{"formula": "AlN(10-10) with NH2 on all top-layer Al sites and H on all top-layer N sites, one per site", "case": "recoil ejection of Al(NH2) from the surface, COM kick to Al(NH2) along the outward normal, E_recoil = 17.25 eV, 3 Al-N bonds to slab, group's Al at depth 2.49 Å from topmost atom, A_cell = 0.93 nm², T = 0 K, one run", "xc": "r2SCAN molecular dynamics", "attractive force drawing Al(NH2) back to the surface after 6.17 fs [eV/Å]": 5.42, "attractive force drawing Al(NH2) back to the surface after 12.6 fs [eV/Å]": 6.46, "attractive force drawing Al(NH2) back to the surface after 19.36 fs [eV/Å]": 5.80, "attractive force drawing Al(NH2) back to the surface after 28.2 fs [eV/Å]": 4.38, "attractive force drawing Al(NH2) back to the surface after 37.2 fs [eV/Å]": 3.11, "attractive force drawing Al(NH2) back to the surface after 49.2 fs [eV/Å]": 2.67}